Q: What does HSE06 give for H on Se's site in GeAsSe [Pnna] (remark: this method missed its lab check)?
A: The highest stable charge q is 1 e and the lower end of the stable charge-state range is -1 e.